DFT results

Compound; Space group; Case; Theory; Result
trigonal InSiO3; #162; -; mBJ; m_h* (harmonic average over directions) 1.294 m0
TaRhAu; I4mm; -3.6% biaxial strain in the (001) plane; r²SCAN; "mean density of states in a window of roughly ±0.2 eV centred on E_F 0.551 states/eV per atom; mean carrier speed at the Fermi energy 4.097 10⁵ m/s; ΔE vs. the undeformed cell 50.93 meV/atom; half-trace of the in-plane stress tensor (compression negative) -13.55 GPa"
orthorhombic MoRu2Co; #63; -; MACE-MPA-0 (machine-learned potential); min. optical phonon freq. at Γ (imag. as negative) 92.59 1/cm
rock salt lanthanum nitride; #225; -; GGA-PBEsol; "isotropic shear modulus μ (Hill approximation) 68.49 GPa; polycrystalline Young's modulus (Hill) 174.5 GPa; elastic stiffness c11 217.9 GPa; elastic stiffness c12 84.11 GPa; elastic stiffness c44 69.57 GPa; VRH Poisson's ratio 0.274"
hexagonal Ni3In; -; +4.5% biaxial strain parallel to (0001), zero out-of-plane strain; GGA-PBEsol; magnetic moment per atom 0.13 Bohr magnetons per atom
orthorhombic Mg2Hf2SbAs; #63; -; r²SCAN+D3(BJ)-ATM; mean density of states in a window of roughly ±0.4 eV centred on E_F 0.398 states/eV per atom
trigonal PbSiP2; #156; -; GGA-PBEsol; heat of formation 0.06 eV atom⁻¹
tetragonal BaCu2S4; #88; -; r²SCAN; "theoretical density 4.076 g/cc; ⟨d_NN⟩ 2.352 Å; a 7.590 Å; unit-cell parameter c 11.11 Å; average distance from the S site to its 2 nearest neighbors 2.235 Å"